First-principles data

compound  symmetry  system  theory  remark  ν_res, lowest resonant scattering frequency of phonons, sharp or broad, from phase shifts [THz]
IGZO  R3m  Nb atom occupying a Zn lattice site (Nb_Zn), ordered approximant, net defect charge +3 e  PBEsol (partly with r2SCAN force constants) + T-matrix  not checked against measurements; the defect's scattering is probably a little low; a charged defect's resonance can depend on the cell's size; the real, disordered material conducts heat much less well  1.9
3C-SiC  F-43m  Pd on C's site, charge +2  PBEsol (partly with r2SCAN force constants) + T-matrix  not checked against measurements; the defect's scattering is probably a little low; a charged defect's resonance can depend on the cell's size; from a small supercell, whose images affect the defect strongly  2.4
cassiterite (tin(IV) oxide)  -  V_Sn, in the q = -4 charge state  r2SCAN + T-matrix  not checked against measurements; the defect's scattering is probably a little low; a charged defect's resonance can depend on the cell's size; the change in the bonds probably reaches beyond the atoms calculated; a lower structure may have been missed; this charge state may not be the stable one  2.5
wurtzite zinc monoxide  P6_3mc  Cu at an interstitial site (Cu_i), in the q = +1 charge state  HSE06 (partly with r2SCAN force constants) + T-matrix  not checked against measurements; the defect's scattering is probably a little low; a charged defect's resonance can depend on the cell's size  2.0